DFT results

Nb2Si3C5 (P3m1)
functional: DFT (PBEsol)
near-Fermi-level density of states (DOS, window half-width ≈ 0.2 eV): 0.388 states/eV per atom
Voigt–Reuss–Hill shear modulus: 97.35 GPa
Young's modulus (Voigt–Reuss–Hill average): 252.0 GPa
C11: 384.6 GPa
C12: 117.4 GPa
C13: 111.9 GPa